DFT results

formula	space group	case	expt.	theory	remark	result
CMoNTa	P3m1	-	-	PET-OMat-S (machine-learned potential)	-	Hill-averaged shear modulus G_H 203.1 GPa; modulus of elasticity (Hill average) 505.5 GPa; elastic constant C11 558.4 GPa; elastic constant C12 175.4 GPa; elastic constant C13 205.7 GPa; elastic constant C33 701.4 GPa
TiAgZn2	Fm-3m	-	-	MACE-MPA-0 (machine-learned potential)	-	Hill-averaged shear modulus G_H 56.19 GPa; modulus of elasticity (Hill average) 141.8 GPa; elastic constant C11 141.8 GPa; elastic constant C12 77.86 GPa; elastic constant C44 81.92 GPa; isotropic Poisson ratio (VRH) 0.262
C₄HfPTa₄	I4/mmm	-	-	MACE-MPA-0 (machine-learned potential)	-	Hill-averaged shear modulus G_H 176.1 GPa; modulus of elasticity (Hill average) 442.2 GPa; elastic constant C11 521.5 GPa; elastic constant C12 239.5 GPa; elastic constant C13 124.5 GPa; elastic constant C33 692.1 GPa
NiPdSi₂Zr	I-4m2	-	-	SevenNet-0 (machine-learned potential)	-	Hill-averaged shear modulus G_H 44.58 GPa; modulus of elasticity (Hill average) 123.4 GPa; elastic constant C11 204.3 GPa; elastic constant C12 155.3 GPa; elastic constant C13 157.7 GPa; elastic constant C33 257.8 GPa
LaMgOP	R-3m	-	-	MACE-MPA-0 (machine-learned potential)	-	Hill-averaged shear modulus G_H 48.80 GPa; modulus of elasticity (Hill average) 124.5 GPa; elastic constant C11 138.1 GPa; elastic constant C12 64.23 GPa; elastic constant C13 58.90 GPa; elastic constant C33 198.1 GPa
Ti3PbO	Cmcm	-	-	SevenNet-0 (machine-learned potential)	doubtful: it relaxed to a cell whose proportions differ from the given one's by over 8%	Hill-averaged shear modulus G_H 36.11 GPa; modulus of elasticity (Hill average) 99.03 GPa; isotropic Poisson ratio (VRH) 0.371; longitudinal acoustic velocity (polycrystalline average) 4.738 km s⁻¹; transverse elastic wave velocity in the polycrystal 2.146 km s⁻¹; Θ_D (elastic) 288.7 K
CoCuTi₂	P4/mmm	-	-	EAM (force field)	-	Hill-averaged shear modulus G_H 32.27 GPa; modulus of elasticity (Hill average) 88.91 GPa; elastic constant C11 131.2 GPa; elastic constant C12 113.8 GPa; elastic constant C13 118.5 GPa; elastic constant C33 124.0 GPa
Al₃Te₄	C2/m	-	-	PET-OMat-S (machine-learned potential)	-	Hill-averaged shear modulus G_H 18.22 GPa; modulus of elasticity (Hill average) 47.30 GPa; isotropic Poisson ratio (VRH) 0.298; longitudinal acoustic velocity (polycrystalline average) 3.504 km s⁻¹; transverse elastic wave velocity in the polycrystal 1.879 km s⁻¹; Θ_D (elastic) 207.7 K
Ti3NbRu2	P4/mmm	-	-	PET-OMat-S (machine-learned potential)	-	Hill-averaged shear modulus G_H 74.25 GPa; modulus of elasticity (Hill average) 195.0 GPa; elastic constant C11 304.9 GPa; elastic constant C12 128.9 GPa; elastic constant C13 115.7 GPa; elastic constant C33 244.3 GPa
Fe2In	P-3m1	-	-	PET-OMat-S (machine-learned potential)	-	Hill-averaged shear modulus G_H 50.10 GPa; modulus of elasticity (Hill average) 131.6 GPa; elastic constant C11 216.9 GPa; elastic constant C12 79.03 GPa; elastic constant C13 59.38 GPa; elastic constant C33 230.8 GPa
CoGaNi₂	P4/mmm	-	-	SevenNet-l3i5 (machine-learned potential)	-	Hill-averaged shear modulus G_H 67.84 GPa; modulus of elasticity (Hill average) 181.0 GPa; elastic constant C11 219.4 GPa; elastic constant C12 160.2 GPa; elastic constant C13 157.6 GPa; elastic constant C33 248.1 GPa
CaCdO₄Zn₂	P3m1	-	-	MACE-MPA-0 (machine-learned potential)	-	Hill-averaged shear modulus G_H 20.16 GPa; modulus of elasticity (Hill average) 56.58 GPa; elastic constant C11 132.4 GPa; elastic constant C12 78.97 GPa; elastic constant C13 79.39 GPa; elastic constant C33 136.6 GPa
Al₂InRu₅	Cmmm	-	-	PET-OMat-S (machine-learned potential)	-	Hill-averaged shear modulus G_H 81.65 GPa; modulus of elasticity (Hill average) 215.9 GPa; isotropic Poisson ratio (VRH) 0.322; longitudinal acoustic velocity (polycrystalline average) 5.715 km s⁻¹; transverse elastic wave velocity in the polycrystal 2.927 km s⁻¹; Θ_D (elastic) 398.6 K
Ca2ZnSO6	R-3	-	-	MACE-MPA-0 (machine-learned potential)	-	Hill-averaged shear modulus G_H 46.89 GPa; modulus of elasticity (Hill average) 126.8 GPa; isotropic Poisson ratio (VRH) 0.352; longitudinal acoustic velocity (polycrystalline average) 6.882 km s⁻¹; transverse elastic wave velocity in the polycrystal 3.288 km s⁻¹; Θ_D (elastic) 503.2 K
LaO₄Rb₂Y	P2/m	-	-	SevenNet-l3i5+D3(BJ) (machine-learned potential)	-	Hill-averaged shear modulus G_H 41.15 GPa; modulus of elasticity (Hill average) 104.9 GPa; isotropic Poisson ratio (VRH) 0.275; longitudinal acoustic velocity (polycrystalline average) 5.032 km s⁻¹; transverse elastic wave velocity in the polycrystal 2.803 km s⁻¹; Θ_D (elastic) 352.4 K
CrHf₂N₄Zr	Pmmm	-	-	PET-OMat-S (machine-learned potential)	-	Hill-averaged shear modulus G_H 125.6 GPa; modulus of elasticity (Hill average) 323.4 GPa; isotropic Poisson ratio (VRH) 0.287; longitudinal acoustic velocity (polycrystalline average) 6.391 km s⁻¹; transverse elastic wave velocity in the polycrystal 3.491 km s⁻¹; Θ_D (elastic) 518.0 K
Co₂IrRu₃Ti₂	Pmm2	-	-	SevenNet-0 (machine-learned potential)	doubtful: it relaxed to a cell whose proportions differ from the given one's by over 8%	Hill-averaged shear modulus G_H 31.74 GPa; modulus of elasticity (Hill average) 90.72 GPa; isotropic Poisson ratio (VRH) 0.429; longitudinal acoustic velocity (polycrystalline average) 4.840 km s⁻¹; transverse elastic wave velocity in the polycrystal 1.706 km s⁻¹; Θ_D (elastic) 242.5 K
AuC₂GeMo₄	P-6m2	-	-	SevenNet-0 (machine-learned potential)	-	Hill-averaged shear modulus G_H 59.16 GPa; modulus of elasticity (Hill average) 157.9 GPa; elastic constant C11 238.7 GPa; elastic constant C12 114.2 GPa; elastic constant C13 118.3 GPa; elastic constant C33 256.8 GPa
CdPb₃Se₂Te₂	R-3m	-	-	SevenNet-0 (machine-learned potential)	-	Hill-averaged shear modulus G_H 15.32 GPa; modulus of elasticity (Hill average) 41.03 GPa; elastic constant C11 54.08 GPa; elastic constant C12 34.57 GPa; elastic constant C13 35.54 GPa; elastic constant C33 65.84 GPa
BiCa₂LaO₆	C2/m	-	-	SevenNet-0 (machine-learned potential)	-	Hill-averaged shear modulus G_H 43.72 GPa; modulus of elasticity (Hill average) 115.2 GPa; isotropic Poisson ratio (VRH) 0.317; longitudinal acoustic velocity (polycrystalline average) 5.414 km s⁻¹; transverse elastic wave velocity in the polycrystal 2.800 km s⁻¹; Θ_D (elastic) 373.4 K
SnSi5C6	P-4m2	-	-	r2SCAN	-	Hill-averaged shear modulus G_H 173.6 GPa; modulus of elasticity (Hill average) 408.0 GPa; elastic constant C11 480.9 GPa; elastic constant C12 20.99 GPa; elastic constant C13 127.7 GPa
Be₄FeGe	F-43m	on the lattice of Be4FeSi	-	PBEsol	-	Hill-averaged shear modulus G_H 127.8 GPa; modulus of elasticity (Hill average) 317.1 GPa; elastic constant C11 430.2 GPa; elastic constant C12 90.73 GPa; elastic constant C44 105.5 GPa; isotropic Poisson ratio (VRH) 0.241
FeNi₁₂Pt₃	P4/mmm	-	-	EAM (force field)	-	Hill-averaged shear modulus G_H 70.38 GPa; modulus of elasticity (Hill average) 188.7 GPa; elastic constant C11 251.9 GPa; elastic constant C12 170.9 GPa; elastic constant C13 173.6 GPa; elastic constant C33 237.8 GPa
Ga₂OTi₆	Fm-3m	-	-	PBEsol	-	Hill-averaged shear modulus G_H 56.81 GPa; modulus of elasticity (Hill average) 151.2 GPa; elastic constant C11 183.0 GPa; elastic constant C12 131.7 GPa; elastic constant C44 96.03 GPa; isotropic Poisson ratio (VRH) 0.331
β-cristobalite-type GeO2	I-42d	-	GeO2 (amorphous): shear modulus = 18 GPa; GeO2 (amorphous, vitreous): Young's modulus = 43.3 GPa (298 K)	MACE-MPA-0 (machine-learned potential)	-	Hill-averaged shear modulus G_H 19.43 GPa; modulus of elasticity (Hill average) 46.77 GPa; elastic constant C11 63.00 GPa; elastic constant C12 -9.22 GPa; elastic constant C13 20.55 GPa; elastic constant C33 51.64 GPa
Ag₂AlGaSSe₃	P1	-	-	r2SCAN	-	Hill-averaged shear modulus G_H 17.88 GPa; modulus of elasticity (Hill average) 48.30 GPa; isotropic Poisson ratio (VRH) 0.351; longitudinal acoustic velocity (polycrystalline average) 3.913 km s⁻¹; transverse elastic wave velocity in the polycrystal 1.876 km s⁻¹
CoIr₇Pd₄	C2	-	-	MACE-MPA-0 (machine-learned potential)	-	Hill-averaged shear modulus G_H 127.8 GPa; modulus of elasticity (Hill average) 331.4 GPa; isotropic Poisson ratio (VRH) 0.296; longitudinal acoustic velocity (polycrystalline average) 5.010 km s⁻¹; transverse elastic wave velocity in the polycrystal 2.696 km s⁻¹; Θ_D (elastic) 368.4 K
CrCu7	Fm-3m	-	-	MACE-MPA-0 (machine-learned potential)	-	Hill-averaged shear modulus G_H 43.77 GPa; modulus of elasticity (Hill average) 117.7 GPa; elastic constant C11 150.1 GPa; elastic constant C12 113.6 GPa; elastic constant C44 77.59 GPa; isotropic Poisson ratio (VRH) 0.344
Y2TiFe3Ge4	C222	-	-	MACE-MPA-0 (machine-learned potential)	-	Hill-averaged shear modulus G_H 41.84 GPa; modulus of elasticity (Hill average) 106.5 GPa; isotropic Poisson ratio (VRH) 0.272; longitudinal acoustic velocity (polycrystalline average) 4.447 km s⁻¹; transverse elastic wave velocity in the polycrystal 2.487 km s⁻¹; Θ_D (elastic) 321.9 K
Ag₈Sn₃	C2/m	-	-	SevenNet-0 (machine-learned potential)	-	Hill-averaged shear modulus G_H 9.21 GPa; modulus of elasticity (Hill average) 26.44 GPa; isotropic Poisson ratio (VRH) 0.435; longitudinal acoustic velocity (polycrystalline average) 2.933 km s⁻¹; transverse elastic wave velocity in the polycrystal 0.996 km s⁻¹; Θ_D (elastic) 124.6 K
PbZn2O3	Immm	-	-	PBEsol	-	Hill-averaged shear modulus G_H 47.54 GPa; modulus of elasticity (Hill average) 127.8 GPa; isotropic Poisson ratio (VRH) 0.344; longitudinal acoustic velocity (polycrystalline average) 4.841 km s⁻¹; transverse elastic wave velocity in the polycrystal 2.360 km s⁻¹
Au₂HgS₃SeSi	Cm	-	-	PBEsol	-	Hill-averaged shear modulus G_H 7.01 GPa; modulus of elasticity (Hill average) 19.63 GPa; isotropic Poisson ratio (VRH) 0.399; longitudinal acoustic velocity (polycrystalline average) 2.366 km s⁻¹; transverse elastic wave velocity in the polycrystal 0.969 km s⁻¹; Θ_D (elastic) 116.3 K